Computed values

Q: What does DFT (LDA) give for orthorhombic CaCd2MgO4 (space group Cmmm) (remark: doubtful: it includes the strain energy of another functional's geometry)?
A: The excess enthalpy over a mechanical mixture of Cmmm CaMg3O4 and Cmmm CaCd3O4 is 18.26 meV per atom.